Calculated properties

At the r2SCAN+rVV10 level, one Kr atom in vitreous HfAl2O5 (remark: not checked against measurements; a learned potential made the glass; in some cells one of the path's saddles is unconfirmed, so the barrier may be too low, or a lower path may be missing) shows an activation energy for permeation, from the gas phase to the top of the easiest path through the glass (median of 5 cells) of 6.60 eV and a median ZPE-corrected permeation barrier over 5 cells, from the free gas to the highest point of the easiest path through the amorphous network of 6.62 eV.
At the HSE06 on r2SCAN geometries level, an In atom (bonded to 6 O; 2.86 Å from the defect) at interstitial H (charge -1; as a hydroxyl; nearest metals Ga at 2.3 Å, In at 2.3 Å, In at 2.6 Å, In at 2.9 Å and Ga at 2.9 Å) in amorphous InGaZnO_x (In/Ga/Zn molar ratio 3/2/1) (remark: such values missed their lab check, which had only other elements; a learned potential made the glass; it may ionize in a larger cell; metals trap two of the electrons, and in HSE06 such forms are almost never as stable as charge +1) shows a QCC C_Q for In-115 of 226 MHz.
At the LAK on r2SCAN geometries level, an O atom (bonded to 3 Ga; 2.12 Å from the defect) at an O vacancy (charge +2; the missing O was bonded to 2 Ga and 1 Zn; nearest metals Ga at 2.0 Å, Ga at 2.1 Å, Zn at 2.5 Å, Ga at 3.3 Å and Ga at 3.4 Å) in amorphous gallium-zinc oxide (1:1 Ga:Zn) (remark: such values missed their lab check; a learned potential made the glass) shows a ¹⁷O quadrupole coupling constant (C_Q) of 5.53 MHz.
According to DFT (r2SCAN), vacancy-mediated Rh diffusion in CoSi2 [#225] (starting from Rh on Si's site and a vacancy of Si, whose lowest pair has Rh moved to Co's site) (remark: not checked against measurements; an upper bound; a lower path may be missing; activation energies built on it missed their lab check) has a migration barrier in all three dimensions of 1.95 eV and a peak energy of the highest impurity–vacancy exchange step, measured from the most strongly bound impurity–vacancy pair of 1.78 eV.
According to r2SCAN with semicore states, an O atom (bonded to 3 Ga at 1.84 to 2.00 Å) (the lower in coupling of 2 such) in amorphous-phase Ga2O3 (defect-free, quenched sample 8) (remark: such values missed their lab check; a learned potential made the glass; the sign means little, as η is near 1) has a ¹⁷O quadrupole coupling constant (C_Q) of 5.28 MHz.
According to RPBE on rescaled rev-vdW-DF2 geometries, outward diffusion of N at the Sc-terminated ScSi(010) surface (axes c < a < b, the most weakly bound atom of an adsorbed layer of 10.3 N atoms/nm² (6 per cell), with the others left on the surface, from its most stable site 2.15 to 4.3 Å deep to that up to 2.15 Å deep) (remark: not checked against measurements; a host atom moved far off its site) has an overall ΔE‡ (no ZPE correction) of 1.17 eV.
According to DFT (PBEsol), the band of the O-C stretch of CH3 bonded to O (2 modes per cell) at the reacting site after the step N-H* + SiPh(OMe)3 → N-SiPh(OMe)2* + MeOH on β-Si3N4(0001) surface terminated with 6.0 NH2 and 6.0 NH per nm² (1.5 nm² cell) (remark: the product may have lower forms) has an average interatomic distance in the bonds that stretch of 1.420 Å.
According to TASK, a missing O atom near the SiO2-on-4H-SiC interface on the polar faces (model 3) (3.8 Å into the amorphous SiO2 from interface 1, the Si face, (0001), of 4H-SiC against SiO2, at a site bonded to 2 Si) (remark: one site in one model; a metastable level in HSE06; includes a wider rearrangement of the stack; the carrier is trapped on other atoms nearby; its rebonding leaves an atom further out short of a bond; not converged with the cell's size; the same calculation in HSE06 missed its lab check) has a (+2/+1) charge transition level above the VBM of 4H-SiC of 1.45 eV.